| crystal | space group | system | method | remark | result | observed |
|---|---|---|---|---|---|---|
| B33 CuZr | - | under biaxial strain of -3% in the (100) plane | r2SCAN meta-GGA | - | density of states within about 0.2 eV of the Fermi energy 1.041 states/eV per atom; Fermi velocity averaged over the Fermi surface 2.572 10⁵ m/s; strain energy Es 16.59 meV atom⁻¹; average in-plane stress (tensile positive) -4.546 GPa | - |
| AuAg | Pm | - | RPBE | - | density of states within about 0.2 eV of the Fermi energy 0.266 states/eV per atom | - |
| Ta2Pt2SSe7 | Pm | +2.25% biaxial strain in the (001) plane | DFT-LDA | - | calculated band gap Eg 0.00 eV | - |
| ZrN (zirconium mononitride) | P63/mmc | +1% strain applied along the [0001] axis | TPSS | doubtful | Fermi velocity averaged over the Fermi surface 4.647 10⁵ m/s | - |
| Nb5Cu4Si4 | I4/m | - | DFT (PBE) | - | density of states within about 0.4 eV of the Fermi energy 0.349 states/eV per atom | - |
| anti-CdCl2-type caesium oxide | - | under biaxial strain of +2% in the (0001) plane | TASK | - | calculated band gap Eg 3.27 eV | unstrained Cs2O (R-3m): band gap = 2.0 eV |
| SnZnSSe | P3m1 | - | DFT (PBE) | without LO-TO splitting | ω_max(Γ) 276 1/cm | - |
| WAl5 | P6322 | - | r2SCAN meta-GGA | - | atomic volume 15.1 Å^3/atom | - |